DFT results

rev-vdW-DF2 run on NiSi(111) slab with one As atom substituted at the Ni site 4.0 Å below its Ni/Si-terminated surface, axes chosen so that b < a < c (remark: metastable, as a structure with a displaced host atom lies over 1 eV lower) finished: height of As above the clean surface's top atoms = -3.94 Å, displacement of As from the lattice site = 0.22 Å, distance from As to the nearest Si = 2.41 Å, distance from As to the nearest Ni = 2.58 Å, Bader charge of As = -0.58 e, largest displacement of a host atom = 0.36 Å